DFT results

At the r2SCAN+rVV10 level, WGa₃₁Sb₈As₂₄ (#160) shows a volumetric mass density of 5.53 g/cm^3, a formation energy ΔEcp relative to the most competing phases of 80 meV/atom, a cohesive energy per atom of 3.39 eV per atom and a DOS at EF of 0.02 per eV per atom. According to r²SCAN, ZrAuZn₂ (#63) has a volumetric mass density of 10.28 g/cm^3, a formation energy ΔEcp relative to the most competing phases of 3 meV/atom, a cohesive energy per atom of 3.42 eV per atom and a DOS at EF of 0.42 per eV per atom. According to r²SCAN, trinickel phosphide (#82) has a volumetric mass density of 8.08 g/cm^3, a formation energy ΔEcp relative to the most competing phases of -16 meV/atom, a cohesive energy per atom of 4.76 eV per atom and a DOS at EF of 0.54 per eV per atom. Experimentally, it has a density of 7.9 g/cm³ (pycnometry). According to optB86b-vdW, chalcopyrite magnesium germanium diphosphide has a volumetric mass density of 2.97 g/cm^3 and a formation energy ΔEcp relative to the most competing phases of 21 meV/atom. In the lab, MgGeP2 (sphalerite, F-43m) shows a density of 2.92 g/cm³ (298 K, X-ray). According to r²SCAN, PtSnSi (F-43m) has a volumetric mass density of 9.69 g/cm^3, a formation energy ΔEcp relative to the most competing phases of 171 meV/atom, a cohesive energy per atom of 4.82 eV per atom and a DOS at EF of 0.30 per eV per atom. According to r2SCAN+rVV10, Co₂VTe₂ (#62) has a volumetric mass density of 7.55 g/cm^3, a formation energy ΔEcp relative to the most competing phases of 198 meV/atom, a cohesive energy per atom of 4.12 eV per atom and a DOS at EF of 0.48 per eV per atom. At the r²SCAN level, YSeS (#71) shows a volumetric mass density of 4.61 g/cm^3, a formation energy ΔEcp relative to the most competing phases of 16 meV/atom and a cohesive energy per atom of 5.13 eV per atom. According to r2SCAN+rVV10, K₂Zn₃SiAs₄ (#21) has a volumetric mass density of 4.39 g/cm^3, a formation energy ΔEcp relative to the most competing phases of 25 meV/atom and a cohesive energy per atom of 2.83 eV per atom. According to r²SCAN, Y₄P₃Se (#139) has a volumetric mass density of 4.74 g/cm^3, a formation energy ΔEcp relative to the most competing phases of 9 meV/atom, a cohesive energy per atom of 5.62 eV per atom and a DOS at EF of 0.20 per eV per atom. At the r²SCAN level, β-Rh₂As shows a volumetric mass density of 10.83 g/cm^3, a formation energy ΔEcp relative to the most competing phases of 111 meV/atom, a cohesive energy per atom of 4.99 eV per atom and a DOS at EF of 0.67 per eV per atom. According to r²SCAN, Mn₂FeIr (#216) has a volumetric mass density of 10.92 g/cm^3, a formation energy ΔEcp relative to the most competing phases of 92 meV/atom, a cohesive energy per atom of 4.77 eV per atom and a DOS at EF of 0.20 per eV per atom. According to optB86b-vdW, LaBiOTe₂ (#129) has a volumetric mass density of 7.07 g/cm^3 and a formation energy ΔEcp relative to the most competing phases of 75 meV/atom. At the r²SCAN level, Nb₃AlN (#63) shows a volumetric mass density of 7.23 g/cm^3, a formation energy ΔEcp relative to the most competing phases of 49 meV/atom, a cohesive energy per atom of 6.30 eV per atom and a DOS at EF of 0.49 per eV per atom. At the r²SCAN level, DyCd₂ (#191) shows a volumetric mass density of 8.93 g/cm^3, a formation energy ΔEcp relative to the most competing phases of -30 meV/atom and a DOS at EF of 0.65 per eV per atom. According to r2SCAN+rVV10, Ca₃Bi₂O₇ (#36) has a volumetric mass density of 6.16 g/cm^3, a formation energy ΔEcp relative to the most competing phases of 65 meV/atom, a cohesive energy per atom of 4.86 eV per atom and a DOS at EF of 0.20 per eV per atom. At the r²SCAN level, ZnNi₂O₃(O₂) (#12) shows a volumetric mass density of 5.14 g/cm^3, a formation energy ΔEcp relative to the most competing phases of 140 meV/atom, a cohesive energy per atom of 4.10 eV per atom and a DOS at EF of 0.12 per eV per atom. According to r²SCAN, Ti₃Ag₂ (#139) has a volumetric mass density of 6.96 g/cm^3, a formation energy ΔEcp relative to the most competing phases of 46 meV/atom, a cohesive energy per atom of 3.96 eV per atom and a DOS at EF of 0.72 per eV per atom. At the r2SCAN+rVV10 level, YPd₃Al₂ (#194) shows a volumetric mass density of 7.53 g/cm^3, a formation energy ΔEcp relative to the most competing phases of -15 meV/atom, a cohesive energy per atom of 5.15 eV per atom and a DOS at EF of 0.37 per eV per atom. According to r²SCAN, Ca7Nb8VF48 (P-1) has a volumetric mass density of 3.01 g/cm^3, a formation energy ΔEcp relative to the most competing phases of 29 meV/atom and a cohesive energy per atom of 5.33 eV per atom. According to r2SCAN+rVV10, CuHg2BS4 (I-4) has a volumetric mass density of 6.61 g/cm^3, a formation energy ΔEcp relative to the most competing phases of 34 meV/atom and a cohesive energy per atom of 3.33 eV per atom. At the r²SCAN level, LaFeIrSi₂ (#119) shows a volumetric mass density of 8.53 g/cm^3, a formation energy ΔEcp relative to the most competing phases of 31 meV/atom, a cohesive energy per atom of 5.81 eV per atom and a DOS at EF of 0.59 per eV per atom. According to r2SCAN+rVV10, CdI2-type iridium ditelluride has a volumetric mass density of 10.15 g/cm^3, a formation energy ΔEcp relative to the most competing phases of 36 meV/atom, a cohesive energy per atom of 4.46 eV per atom and a DOS at EF of 0.57 per eV per atom. Measurements on it find a density of 10.3 g/cm³ (X-ray density). At the r2SCAN+rVV10 level, Sc₂In₂N (#166) shows a volumetric mass density of 5.90 g/cm^3, a formation energy ΔEcp relative to the most competing phases of 112 meV/atom, a cohesive energy per atom of 4.79 eV per atom and a DOS at EF of 0.57 per eV per atom. At the r²SCAN level, CsGdZnTe₃ (#63) shows a volumetric mass density of 5.46 g/cm^3, a formation energy ΔEcp relative to the most competing phases of -21 meV/atom and a cohesive energy per atom of 3.47 eV per atom. As measured, it has a density of 5.679 g/cm³ (orthorhombic, 153 K, calculated from X-ray cell). At the r²SCAN level, Ba₂B₁₀O₁₇ (#2) shows a volumetric mass density of 3.47 g/cm^3, a formation energy ΔEcp relative to the most competing phases of -2 meV/atom and a cohesive energy per atom of 6.71 eV per atom. At the r²SCAN level, Ni₂SiAs (#61) shows a volumetric mass density of 6.96 g/cm^3, a formation energy ΔEcp relative to the most competing phases of 46 meV/atom, a cohesive energy per atom of 4.59 eV per atom and a DOS at EF of 0.36 per eV per atom. At the r2SCAN+rVV10 level, NiV₂S₄ (#164) shows a volumetric mass density of 4.60 g/cm^3, a formation energy ΔEcp relative to the most competing phases of 133 meV/atom, a cohesive energy per atom of 4.79 eV per atom and a DOS at EF of 0.37 per eV per atom. According to r²SCAN, Sr₃Cu₂Sc₂O₅S₂ (#139) has a volumetric mass density of 4.83 g/cm^3, a formation energy ΔEcp relative to the most competing phases of 44 meV/atom and a cohesive energy per atom of 5.60 eV per atom. At the r2SCAN+rVV10 level, CuBe2GaSe4 (I-4) shows a volumetric mass density of 5.07 g/cm^3, a formation energy ΔEcp relative to the most competing phases of 17 meV/atom and a cohesive energy per atom of 3.95 eV per atom. According to vdW-DF-cx, rhombohedral diantimony tritelluride has a volumetric mass density of 6.53 g/cm^3, a formation energy ΔEcp relative to the most competing phases of -31 meV/atom and a DOS at EF of 0.00 per eV per atom. Experiment gives it a density of 6.5 g/cm³ (rhombohedral). According to r2SCAN+U+rVV10, perovskite CaCrO₃ has a volumetric mass density of 4.47 g/cm^3 and a formation energy ΔEcp relative to the most competing phases of 30 meV/atom. According to r²SCAN, Rb₂HgSiSe₄ (#121) has a volumetric mass density of 5.00 g/cm^3, a formation energy ΔEcp relative to the most competing phases of 23 meV/atom and a cohesive energy per atom of 3.00 eV per atom.